Simulation summary

Within PBEsol on HSE06 bands+SOC, tetragonal B₃N₂P in #119 (-2.4% strain applied along the [110] axis) is found to have an electron mobility at 300 K (mean over directions) of 557.7 cm²/(V s), an electron mobility at 300 K (along the stress) of 219.7 cm²/(V s), an electron mobility at 300 K (across the stress, on average) of 726.7 cm²/(V s), a hole mobility at 300 K (mean over directions) of 227.3 cm²/(V s) and a hole mobility at 300 K (across the stress, on average) of 225.3 cm²/(V s). RbScTe2 in R-3m was studied in PBEsol on HSE06 bands+SOC, where its electron mobility at 300 K (mean over directions) equals 28.10 cm²/(V s), its electron mobility at 300 K (in the basal plane) equals 32.50 cm²/(V s), its electron mobility at 300 K (along c) equals 19.30 cm²/(V s), its hole mobility at 300 K (mean over directions) equals 80.05 cm²/(V s), its hole mobility at 300 K (in the basal plane) equals 111.6 cm²/(V s) and its hole mobility at 300 K (along c) equals 16.87 cm²/(V s). Within PBEsol on HSE06 bands+SOC, tetragonal CdSiN₂ in #122 ((001) biaxial strain, ε = -1.5%) is found to have an electron mobility at 300 K (mean over directions) of 250.1 cm²/(V s), an electron mobility at 300 K (in the strained plane, on average) of 269.2 cm²/(V s), an electron mobility at 300 K (normal to the strained plane) of 211.8 cm²/(V s), a hole mobility at 300 K (mean over directions) of 40.86 cm²/(V s), a hole mobility at 300 K (in the strained plane, on average) of 45.03 cm²/(V s) and a hole mobility at 300 K (normal to the strained plane) of 32.52 cm²/(V s). Li4BaP2 in R-3m was studied in PBEsol on HSE06 bands+SOC, where its electron mobility at 300 K (mean over directions) equals 62.12 cm²/(V s), its electron mobility at 300 K (in the basal plane) equals 59.17 cm²/(V s), its electron mobility at 300 K (along c) equals 68.02 cm²/(V s), its hole mobility at 300 K (mean over directions) equals 35.43 cm²/(V s), its hole mobility at 300 K (in the basal plane) equals 42.20 cm²/(V s) and its hole mobility at 300 K (along c) equals 21.89 cm²/(V s). tetragonal InAl₂P₂As in #119 ((110) biaxial strain, ε = -3%) was studied in PBEsol on HSE06 bands+SOC, where its electron mobility at 300 K (mean over directions) equals 452.5 cm²/(V s), its electron mobility at 300 K (in the strained plane, on average) equals 392.1 cm²/(V s), its electron mobility at 300 K (normal to the strained plane) equals 573.2 cm²/(V s), its hole mobility at 300 K (mean over directions) equals 404.8 cm²/(V s), its hole mobility at 300 K (in the strained plane, on average) equals 452.2 cm²/(V s) and its hole mobility at 300 K (normal to the strained plane) equals 309.8 cm²/(V s). tetragonal Ga₄NP₂As in #115 was studied in PBEsol on HSE06 bands+SOC, where its electron mobility at 300 K (mean over directions) equals 2130 cm²/(V s), its electron mobility at 300 K (in the basal plane) equals 2005 cm²/(V s), its electron mobility at 300 K (along c) equals 2380 cm²/(V s), its hole mobility at 300 K (mean over directions) equals 246.1 cm²/(V s), its hole mobility at 300 K (in the basal plane) equals 303.1 cm²/(V s) and its hole mobility at 300 K (along c) equals 132.1 cm²/(V s). Within PBEsol on HSE06 bands+SOC, AlS in Pnnm is found to have an electron mobility at 300 K (mean over directions) of 10.73 cm²/(V s) and a hole mobility at 300 K (mean over directions) of 14.45 cm²/(V s). Within PBEsol on HSE06 bands+SOC, rhombohedral RbSbTe₂ in #166 is found to have an electron mobility at 300 K (mean over directions) of 201.3 cm²/(V s), an electron mobility at 300 K (in the basal plane) of 275.8 cm²/(V s) and an electron mobility at 300 K (along c) of 52.51 cm²/(V s).